Calculated properties

| compound | symmetry | case | theory | remark | result | measured |
|---|---|---|---|---|---|---|
| MgO | - | - | AFQMC | - | cohesive energy 5.182 eV per atom | cohesive energy 1000 kJ/mol (not a direct heat of vaporisation) |
| PbIrF6 | R-3, rhombohedral | - | SevenNet-l3i5 (machine-learned potential) | - | incompressibility 13 GPa | - |
| CaMg2Al2Se6 | P1, triclinic | - | PET-OMAD-S (machine-learned potential) | - | E_form -1.09 eV per atom | - |
| MoN2F4 | P-1, triclinic | +1.6% [100] uniaxial strain | r²SCAN+rVV10 | - | volume 15.8 Å³/atom | - |
| NiCu2 | Cmcm, orthorhombic | - | DFT (PBEsol) | - | volume 11.0 Å³/atom | - |
| Na2HgSiS3Se | Cm | - | r²SCAN+D3(BJ)-ATM | - | E_form -0.93 eV per atom | - |
| MgHgS2 | P-4m2, tetragonal | - | DFT (PBEsol) | without LO-TO splitting | highest Γ-point phonon frequency 346 cm^-1 | - |
| Hg2SnSiAs4 | I-4, tetragonal | +2% biaxial strain parallel to (001) | WC | - | computed bandgap energy 0.00 eV | - |
| Hg2Zn3S5 | R3m, rhombohedral | - | mBJ | - | computed smallest valence-to-conduction band gap at the same k-point 1.774 eV | - |
| SbInS3 | P2_1/m, monoclinic | - | DFT (PBEsol) | - | lowest ω_opt(Γ) (< 0 if imaginary) 54.77 cm^-1; mean electronic dielectric constant ε∞ 11.81; long-wavelength refractive index n∞ averaged over polarisation directions 3.436 | - |
| CsRb2SbF6 | R3, rhombohedral | - | hybrid DFT (HSE06) | - | computed smallest valence-to-conduction band gap at the same k-point 5.664 eV | - |
| InAsO4 | Cmmm | - | DFT (r2SCAN) | - | E_form -1.44 eV per atom | InAsO4 (phase not stated): formation enthalpy -233.8 kcal/mol (298 K) |